Computed values

r²SCAN on HSE06 geometries gives a B substitutional next to a Mn interstitial (B_{Si}–Mn_{i}) in Si (silicon) (charge +1, spin 5/2, about C3v symmetry, nucleus: Si with 1 B at 2.09 Å and 3 Si at 2.39 Å, 4.3 Å from the atom with the most spin) (remark: the isotropic part lacks core polarization) an isotropic hyperfine interaction with the ²⁹Si nucleus of -6.59 MHz and a ²⁹Si dipolar hyperfine coupling T (A∥ = a_iso + 2T) of -0.61 MHz.
ωB97M-V//r²SCAN+rVV10 gives diethyl disulfide adsorbed on amorphous SiO2 with 4.1 OH per 100 Å² of surface (A = 1.45 nm² per cell) (remark: not checked against measurements; one patch of a glass that a learned potential made; the slab has a lower form) an E_ads of the molecule (negative = bound) of -1.06 eV.